Calculated properties

Within PBEsol, the band of the scissor of SiH2 bonded to C and Ge (one mode per cell) at the reacting site after the step SiH3CH3(g) → SiH2CH3* + H* (at two bonded surface atoms (bare Ge and bare Ge)) on otherwise H-terminated Si(110) (in-plane cell area of 1.3 nm²) (remark: not checked against measurements; the product may have lower forms) is found to have an IR intensity per cell with the field normal to the surface of 1.4 km/mol. The etch step *TiF3 + HF(g) → *TiF3-F + H (on 1 O), where F is shared with Ti, Sr and Sr (HF splitting its H-F bond; once the site has reacted with 3 HF) on adsorbate-free, TiO₂-terminated (001) slab of tetragonal SrTiO₃ (surface area of 1.21 nm² per cell) was studied in HSE06-D3(BJ)//r2SCAN+rVV10 (remark: not checked against measurements; the product isn't quite the equation's), where its energy barrier of the back reaction from an intermediate equals 1.09 eV. Within rev-vdW-DF2, a 5-layer stack of BN in Ab Bc Ab Bc Ab stacking (anion positions in capital letters, lowest atomic plane first) (remark: not checked against measurements; this method probably binds layers somewhat too strongly) is found to have a binding energy per pair of adjacent layers of 21.32 meV/Å^2. Within r²SCAN, interstitial O at the perfect basal screw dislocation in GaN (P63mc) (Burgers vector 1/3⟨11-20⟩, line along ⟨11-20⟩, core structure: shuffle set, in the middle of a six-membered ring, one defect per 12.7 Å of line) is found to have an O nearest-neighbour distance at the dislocation core (q = 0) of 1.87 Å, a Loewdin partial charge of the oxygen atom at the dislocation core, for overall defect charge 0 of -0.70 e, a distance of the lowest-energy site from the dislocation core centre, charge state 0 of 1.6 Å and a Voronoi excess volume, before segregation, of its most favourable core site at charge 0 of 0.7 %. Within PBEsol on HSE06 geometries, the mean line of the regular Hf atoms inside the amorphous HfO2 in a stack of HfO2/nitrided SiO2 on Si(001) (remark: one small model of the interface; the frozen core made Hf's shifts 21% too large in test molecules) is found to have a site-to-site standard deviation of the initial-state Hf 4f binding energy shift of 0.24 eV. The V_Ni–B complex in Ni₂Al₃ (P3̄m1) was studied in r²SCAN (remark: not checked against measurements; the lowest interstitial has a host atom off its site, which may take a high barrier to reach; in the undisturbed crystal it would dissolve less, bind to vacancies more strongly and perhaps move faster), where its log₁₀ cv for 50% B trapping at 100 °C (cv in vacancies per host atom) equals -18.0, its log₁₀ cv for 50% B trapping at 400 °C (cv in vacancies per host atom) equals -9.9 and its log₁₀ cv for 50% B trapping at 800 °C (cv in vacancies per host atom) equals -6.1. Within RPBE on r2SCAN+rVV10 geometries, an MFM capacitor at V = 0 (film: Pca21 ZrO₂ (001), both electrodes: W (110)) (8 cation planes thick, bcc W strained to fit the film, abrupt single-domain model, polarization counted from cubic fluorite, with 1/2 O removed for each outermost cation at its top interface, at the top electrode) (remark: the same calculation in r2SCAN+rVV10 missed its lab check; includes any change in the interface's bonding) is found to have a change in electron barrier height on polarisation reversal (pointing away from the electrode minus towards it) of 0.03 eV. Within HSE06 on r2SCAN geometries, the Hf primary knock-on atom (PKA) in HfO₂ (hafnium(IV) oxide) (baddeleyite-type P2_1/c (a < b < c, β = 99°), 7-fold coordinated by O, 192 atoms, T = 0 K, PKA direction [0.39 -0.19 -1], 57° from the direction toward a bonded neighbour, passing 1.2 Å from the O atom 3.5 Å ahead, one run at E_PKA = 42.8 eV) (remark: not checked against measurements) is found to have an E_stored (relaxed defect configuration) of 2.88 eV. An O atom (neighbours Zn at 1.92 Å (which has 4 O), In at 2.05 Å (5 O), In at 2.12 Å (5 O); 2.47 Å from the defect) at an O vacancy (charge +2; the missing O was bonded to 3 In; nearest metals In at 2.2 Å, In at 2.4 Å, In at 2.7 Å, Zn at 2.9 Å and In at 3.4 Å) in amorphous In-Zn oxide (In:Zn = 5:1) was studied in r2SCAN with half a core hole (remark: such values missed their lab check; a learned potential made the glass), where its O K-edge XANES onset shift (same atom, with defect minus without) equals -0.84 eV and its O K-edge NEXAFS centroid shift referenced to the same atom without the defect equals -0.31 eV. Within r²SCAN, an In atom (bonded to 5 O and 1 H; to 6 O without the defect; 2.16 Å from the defect) at an O vacancy holding one H (charge +1; as H on metal; the missing O was bonded to 2 In and 2 Ga; nearest metals Ga at 2.0 Å, In at 2.0 Å, In at 2.2 Å, Ga at 2.5 Å and Ga at 3.7 Å) in amorphous In-Ga mixed oxide with a molar In-to-Ga ratio of 2:1 (remark: not checked against measurements; a learned potential made the glass; without the cell's charged background, about 0.2 eV higher per unit of positive charge; with the core hole its sign may differ) is found to have an initial-state In 1s core-level binding energy shift relative to the In average in the defect-free film of 0.09 eV and an initial-state ΔBE(In 1s) vs. the same atom without the defect of 0.26 eV. Random substitution of aluminum by germanium in NiAl (nickel monoaluminide) (Pm3̄m) (11.8 defects per 100 lattice sites, i.e. 24% of the Al sublattice) was studied in PBEsol, where its Fermi-level DOS per atom equals 0.35 states/(eV atom). Within r2SCAN on HSE06 geometries, Ag on Ga's site in beta-Ga2O3 (C2/m) (charge +1, spin 1/2, on the Ga site with 6 O at a mean 2.00 Å, about C1 symmetry, nucleus: O with 2 Ga at 1.87 to 2.00 Å and 1 Ag at 2.00 Å, 3.23 Å from the atom with the most spin) (remark: in a test radical the isotropic part was over 25% off the all-electron value) is found to have a ¹⁷O isotropic hyperfine coupling constant of -18.7 MHz and a ¹⁷O anisotropic hfi parameter (A∥ − a)/2 of -9.13 MHz. An O atom (in C2H6OSSb; bonded to C and Sb; accepting an H bond from O) of the adsorbed product of the step O-Sb(OEt)2* + H2S → O-Sb(OEt)(SH)* + EtOH (earlier: Sb(OEt)3 binds at O-H and loses OEt as EtOH) on (101) surface of α-cristobalite SiO₂ with a single-silanol density of 4.9 nm⁻² (surface coverage 0.61 nm⁻²) was studied in r2SCAN ΔSCF on r2SCAN+rVV10 geometries (remark: not checked against measurements; the product may have lower forms), where its initial-state part of the O 1s shift (relative to O bonded to C and Sb in gaseous Sb(OEt)3) equals 1.01 eV. Interstitial C (Cᵢ) diffusion in cubic yttrium sesquioxide (Ia3̄) (path: the lowest for long-range travel along one line, charge -2) was studied in DD-r2SCAN (remark: a rival form or path lies close; not checked against measurements), where its migration volume ΔVm = ∂Em/∂P equals -1.7 Å3, its strain derivative of the migration barrier for biaxial strain in the (001) plane (tensile positive), minimum over orientations equals 1 meV/%, its strain derivative of the migration barrier for biaxial strain in the (001) plane (tensile positive), maximum over orientations equals 40 meV/%, its min. dE_m/dε over orientations (uniaxial stress ∥ [110], tensile ε > 0) equals -110 meV/% and its highest change in migration barrier per unit tensile strain over all orientations, uniaxial stress along [110] equals 111 meV/%. Within rev-vdW-DF2, the band of the rock of CH3 bonded to N (mixed with the antisymmetric deformation of CH3 bonded to N; the highest in wavenumber of 3 such; 3 modes per cell) at the reacting site after the step Si-H* + Hf(NMe2)4 → Si-Hf(NMe2)3* + HNMe2 on Si0.5Ge0.5(100)-(2×1), with one H on each dimer atom (1.2 nm² cell) (remark: not checked against measurements; one random arrangement of the alloy; the product may have lower forms) is found to have an IR intensity per cell with the field normal to the surface of 10 km/mol. The reaction O-H* + SiH3(NiPr2) → O-SiH3* + HNiPr2 (first ligand exchange) on hydroxylated anatase TiO₂(001) with 4.7 terminal OH/nm² (A = 1.28 nm² per surface cell) was studied in r2SCAN+rVV10 (remark: this method missed its lab check on barriers; a barrierless path may exist; a higher saddle may lie on the way; the saddle covers only a later part of the step), where its Ea from the start of the path equals 0.07 eV, its ΔE‡ measured from the infinitely separated reactants equals -0.90 eV and its overall barrier height, largest energy difference between any state and a later, higher one, counting desorption equals 0.42 eV. the gas-phase dissociative electron attachment e⁻ + Hf(GeH3)Cl3 → Hf(GeH3)Cl2 + Cl⁻ was studied in CCSD(T)//ωB97X-D3(BJ) (remark: not checked against measurements), where its thermochemical threshold at 0 K equals 1.88 eV. Ga on As's site in zinc-blende GaAs (F-43m) (net spin 0 μB at charge 0 and 1 μB at charge -1) was studied in DD-r2SCAN (remark: the spin is unsure), where its acceptor ionization energy (0/−) equals 0.39 eV and its (0/−) CTL below the CBM equals 0.96 eV. gaseous BMe2(CH2tBu) (name: dimethyl(neopentyl)borane) was studied in binary-encounter-Bethe (BEB) theory on Hartree-Fock orbitals with an ωB97M-V threshold (remark: this method missed its lab check), where its maximum of the total ionization cross section σ_ion(E) for electron collisions equals 21.0 Å². Within HSE06 ΔSCF, an O atom (bonded to 2 Si at 1.62 Å with an angle of 132°; 3.2 Å from the defect's centre; 4.8 Å into the amorphous SiO2 from the other interface) at interstitial H (charge -1; 3.8 Å into the amorphous SiO2 from the interface) in a stack of SiO₂-covered Si(001) (model #2) (remark: atoms' shifts narrowly missed their lab check; one small model of the interface) is found to have a ΔEB(O 1s) referenced to the average line position inside the a-SiO₂ layer without the defect of -0.55 eV. Ba on C's site in C (Fd-3m) (charge +2, 2 unpaired electrons, no free-carrier scattering) was studied in HSE06 (partly with r2SCAN force constants) + T-matrix and Boltzmann transport (remark: the same calculation in r2SCAN missed its lab check on dopants that give free carriers; leaves out scattering by the defect's spin or reorientation; from a small supercell, whose images affect the defect strongly), where its critical defect density nc for a 10% loss of lattice thermal conductivity (LTC) at 300 K equals 9e+17 cm⁻³ and its critical defect density nc for a 50% loss of lattice thermal conductivity (LTC) at 300 K equals 1.3e+19 cm⁻³. Within rev-vdW-DF2, one magnesium atom incorporated on the scandium sublattice in the outermost plane of the scandium-terminated (010) face of ScSi (axis convention c < a < b) (remark: this method missed its lab check on pure metals) is found to have a substitution energy of Mg for Sc relative to bulk Mg and bulk Sc of 1.18 eV. An O atom (bonded to 3 Ta of the surface) of reacted CO2 (split into CO (on Ta) and O (on Ta)) on pristine tantalum (110) substrate (surface coverage 0.81 nm⁻²) was studied in PBEsol ΔSCF on r2SCAN+rVV10 geometries (remark: other products may be lower), where its O 1s binding energy (referenced to the Fermi level, calibrated to one measured line) equals 530.62 eV. Within r²SCAN, the Pd interstitial (Pdᵢ) in θ-aluminum(III) oxide (C2/m) (most stable configuration on the diffusion path) (remark: a rival form or path lies close; not checked against measurements) is found to have a relaxation volume ΔV_rel of the +2 charge state, Fermi energy at the valence band edge of 15.2 Å3 and a charge-state +2 relaxation volume, Fermi level pinned to the conduction band edge of 29.6 Å3.